Calculated properties

CH3C(O)CHCHCHC adsorbed on Ru(0001) / optB88-vdW//rev-vdW-DF2 (remark: the same calculation in rev-vdW-DF2 missed its lab check) / formation energy (against CH4(g), H2O(g) and H2(g)) 4.60 eV
HCOO adsorbed on Ir(111) already carrying 11.6 F adatoms per square nanometre, 1.03 nm² of surface per periodic cell / RPBE//rev-vdW-DF2 (remark: the same calculation in rev-vdW-DF2 missed its lab check on clean surfaces) / formation energy (against H2O(g), CH4(g) and H2(g)) 1.86 eV / change in adsorption energy from the clean surface (positive if weaker) -0.17 eV
Ta(CH2)(CH3)2Cl2 adsorbed on Si-terminated TaSi2(10-12) / RPBE//rev-vdW-DF2 (remark: the same calculation in rev-vdW-DF2 missed its lab check) / formation energy (against Ta(s), CH4(g), HCl(g) and H2(g)) 1.34 eV
CHCHC(O)CHCHC on Mo(110) / r²SCAN+rVV10//rev-vdW-DF2 (remark: the same calculation in rev-vdW-DF2 missed its lab check) / formation energy (against CH4(g), H2O(g) and H2(g)) 4.32 eV
N2 as a molecular interstitial in an amorphous InGaZnO4 matrix, at the edge of a void, where it stays intact as N2 at net charge 0, neither N attached to a metal, electron chemical potential at the CBM, N2 gas reservoir / DFT-r2SCAN (remark: a learned potential made the glass; not checked against measurements; without dispersion; one site in one model) / formation energy (charge 0) -0.01 eV
CH3CHOH adsorbed on the Rh(111) surface precovered with 9.9 × 10^14 CO/cm², 1.01 nm² of surface per periodic cell / r²SCAN+rVV10//rev-vdW-DF2 (remark: the same calculation in rev-vdW-DF2 missed its lab check on clean surfaces; includes a transfer of charge that depends on the cell, and is probably overstated; the slab's lower magnetic state isn't used) / formation energy (against CH4(g), H2O(g) and H2(g)) 1.35 eV